DFT results

tetragonal CuSn4 [P4/nbm, tetragonal] by DFT (LDA) => lowest optical-branch frequency at the BZ center (negative for an imaginary mode) 18.20 cm-1
Sc6As2Te3Se [C2/m], neutral Sc vacancy (next to 2 As, 1 Se and 3 Te), 36-atom cell by OFR2 => density of states within about 0.4 eV of the Fermi energy 0.466 states/eV per atom
Rh3Cu [P-6m2], (11-20) surface, 6.7 Å film by r2SCAN+SOC (remark: doubtful: it includes the strain energy of another functional's geometry) => surface formation energy 2.38 J m⁻²
orthorhombic Hf2PdSi2 [Immm, orthorhombic] by rev-vdW-DF2 => density of states within about 0.4 eV of the Fermi energy 0.535 states/eV per atom
MgYCu [Pbcm], Au substituting for Mg, 1 in 8 by SG4 => density of states within about 0.4 eV of the Fermi energy 0.693 states/eV per atom
brookite (titanium(IV) oxide), (010) slab, slab thickness = 13.8 Å by SCAN => ionisation energy 8.14 eV [experiment: TiO2 (anatase, I41/amd): ionisation energy 7.3 eV (valence band maximum relative to vacuum)]
cubic Ti3Fe [Pm-3n, cubic] by DFT-HSE06 => density of states within about 0.4 eV of the Fermi energy 1.175 states/eV per atom
Au2Ag [Cmcm], (100) surface, 6.1 Å film by DFT-r2SCAN => surface formation energy 1.08 J m⁻²
orthorhombic MgCdS2 (110) surface [Pmc2_1, orthorhombic], slab thickness = 14.1 Å by DFT-PBEsol => computed direct band gap 2.170 eV
rhombohedral GeSi7 [R-3m, rhombohedral], Si-site Al (next to 6 Si), 1-in-28 replacement by GFN1-xTB (tight binding) => density of states within about 0.4 eV of the Fermi energy 0.689 states/eV per atom
rhombohedral Ta3NbMoS10 [R3m, rhombohedral], neutral S monovacancy (site 4 of 10), vs. pure elements, 45 atoms/cell by mBEEF (remark: doubtful: it includes the strain energy of another functional's geometry) => defect formation enthalpy ΔHf 2.11 eV
tetragonal magnesium monosulfide (001) surface [P4_2/mnm, tetragonal], slab thickness = 10.2 Å by DFT (LDA) => ionisation energy 6.08 eV
rhombohedral Mg2Sc2Pt3 [R-3m, rhombohedral] by DFT-PBEsol => density of states within about 0.2 eV of the Fermi energy 0.529 states/eV per atom, GH 41.16 GPa, E_Hill 109.7 GPa, elastic constant C11 177.8 GPa, elastic constant C12 96.53 GPa, elastic constant C13 71.22 GPa
orthorhombic Ga3AlNAs3 [Pmm2, orthorhombic], neutral O interstitial defect, vs. pure elements, 32 atoms/cell by mBEEF (remark: doubtful: it includes the strain energy of another functional's geometry) => defect formation enthalpy ΔHf -2.31 eV
monoclinic Bi2SO6 [C2/c, monoclinic] by DD-RSH-CAM+SOC => computed widest band gap in the vicinity of the Fermi level 4.272 eV, computed gap between the highest occupied and lowest unoccupied levels 4.272 eV
triclinic Sc3PTe [P-1, triclinic], neutral Sc monovacancy (site 1 of 3), vs. pure elements, 30 atoms/cell by DFT-r2SCAN => defect formation enthalpy ΔHf 1.44 eV